DFT results

DFT-r2SCAN gives Ga2Te2Se in Cc a CBM effective mass of 0.30 m_0.
HISS gives Sr5N2S2(110) in C2/m (13.4 Å thick film) a calculated smallest valence-to-conduction band gap at the same k-point of 1.903 eV.
BEEF-vdW gives a magnesium-for-tin substitution in fluorite-type PtSn2 (sublattice concentration 1/16) (remark: doubtful) a substitution energy E_sub of -0.89 eV.
DFT-HSE06 gives Ga4P2AsSb in Cm a calculated band-gap energy of 0.29 eV.
TM gives Mg4PdPtH8 in Cmmm (remark: doubtful: it includes the strain energy of another functional's geometry) a formation energy of -0.26 eV/atom.
PBEsol+DMFT gives Y2FeIr4P3 in P-4m2 a max. long-lived d moment (PM state) of 2.191 Bohr magnetons and a largest instantaneous d-shell moment m_inst of 2.503 Bohr magnetons.
DFT-HSE06 predicts that a neutral arsenic vacancy (site 5 of 5) in ordered InP0.375As0.625 in R3m (48-atom supercell) has a calculated largest energy gap near the Fermi level of 0.262 eV, a calculated gap between the highest occupied and lowest unoccupied levels of 0.000 eV and a maximum local spin moment of 0.098 Bohr magnetons.
DFT-r2SCAN predicts that a chromium-for-vanadium substitution in CaV2O4 in I4_1/amd (sublattice concentration 1/8) has a cell length a of 6.024 Å, a unit cell dimension c of 9.199 Å, a mean dopant-site bond length (CN = 6) of 2.017 Å and a volumetric strain based on volume per atom of -0.267 %.
DFT-HSE06 predicts that AcAt3(0001) in P6_3/m (4.9 Å thick film) has a calculated band-gap energy of 4.02 eV.
DFT (LDA) predicts that a nickel-for-aluminum substitution in L21 TiCu2Al (sublattice concentration 1/8) (remark: doubtful: it includes the strain energy of another functional's geometry) has a substitution energy E_sub of 0.70 eV.
DFT (LDA) gives a selenium-for-fluorine substitution (2-fold site) in PdAgF4 in C2/c (sublattice concentration 1/16) a density of states within about 0.4 eV of the Fermi energy of 0.333 states/eV per atom.
DFT-PBEsol predicts that a neutral Ga-on-Rh antisite (5-fold site) in Sr2Rh3CuGa4 in P-4m2 (30-atom cell, from the pure elements) has a defect formation enthalpy ΔHf of 0.65 eV.
DFT-r2SCAN predicts that a gallium-for-zinc substitution in ordered Hg0.5Zn0.5Te in P6_3mc (sublattice concentration 1/8) (remark: doubtful: the moment doesn't fit the electron count, so bands are partly filled on this k-mesh) has a total spin moment ms of the cell of 0.669 Bohr magnetons and a maximum local spin moment of 0.155 Bohr magnetons.
DFT-PBEsol predicts that ScAuIn in P6_3/mmc has a formation energy of -0.67 eV/atom.
DFT-PBEsol predicts that Cu2CdSnS4 in C2 has a cell volume per atom of 20.8 Å3/atom.
DFT-r2SCAN gives a (110) film of LaPtAs (about 7 Å thick (on the ordered crystal's own axes), with Eu for the outermost La) a density of states within about 0.2 eV of the Fermi energy of 0.756 states/eV per atom, a near-EF spin polarization of 53.40 % and a maximum local spin moment of 6.860 Bohr magnetons.
DFT-r2SCAN gives Cd4AtCl7 in P1 an average high-frequency dielectric constant of 2.982 and a directionally averaged long-wavelength refractive index of 1.727.
DFT-PBEsol predicts that Ag3Cu4(010) in Cm (4.1 Å thick film) has a calculated band-gap energy of 0.00 eV.
PET-OMat-S (machine-learned potential) gives a germanium-for-silicon substitution (site 2 of 4) in HfTi4Mo3Si8 in Pmm2 (sublattice concentration 1/16) a substitution energy E_sub of 0.20 eV.
DFT-r2SCAN predicts that CoNi3(10-10) in R-3m (4.9 Å thick film) has a net magnetization of 1.05 μB per atom.
DFT-r2SCAN predicts that P substituting for Te in MgHgSeTe in Pmm2 (1 in 8) has a cell length a of 4.437 Å, a cell length b of 4.405 Å, a unit cell dimension c of 6.231 Å, a mean dopant-site bond length (CN = 4) of 2.477 Å and a volumetric strain based on volume per atom of -2.048 %.
DFT-r2SCAN predicts that Ag4MnCoAl2S8 in C2 has a formation energy of -0.65 eV/atom.
DFT-HSE06 gives ordered Nb3Te0.5Se0.5 in Pm-3 a cell volume per atom of 17.3 Å3/atom.
HISS+SOC gives KAuCl2(100) in C2/m (8.1 Å thick film) a calculated smallest valence-to-conduction band gap at the same k-point of 5.685 eV.
DFT-PBEsol predicts that Ag2AuVTe4 in P-42m has a cell volume per atom of 30.2 Å3/atom.
PET-MAD-S 1.6+D3(BJ) (machine-learned potential) predicts that HgZn3S3Se in R3m has a formation energy of -0.80 eV/atom.
MACE-MPA-0 (machine-learned potential) predicts that ScAgGa in P-62m has a formation energy of -0.41 eV/atom.
WC gives Cu2Ag3Al4 in Fmm2 (remark: doubtful: it includes the strain energy of another functional's geometry) a formation energy referenced to the I4/mmm phases of Cu5Al4 and Ag5Al4 of 39.46 meV/atom.
PET-OMat-S (machine-learned potential) predicts that Te substituting for Ta in M-type LuTaO4 in C2/c (1 in 4) has a substitution energy E_sub of 7.50 eV.
DFT-r2SCAN gives neutral oxygen in an interstitial position in ordered Mg0.75Zn0.25Ga in P-1 (32-atom supercell) a density of states within about 0.4 eV of the Fermi energy of 0.306 states/eV per atom.
EV93 predicts that a neutral selenium vacancy (site 5 of 7) in Hf3SnSSe7 in P3m1 (36-atom supercell) (remark: doubtful: the moment doesn't fit the electron count, so bands are partly filled on this k-mesh) has a calculated gap between the highest occupied and lowest unoccupied levels of 0.000 eV.
DFT-PBEsol gives inverse spinel NiCo2O4 in Imma (remark: doubtful) a density of states within about 0.4 eV of the Fermi energy of 0.494 states/eV per atom, a near-EF spin polarization of -63.68 % and a maximum local spin moment of 2.222 Bohr magnetons.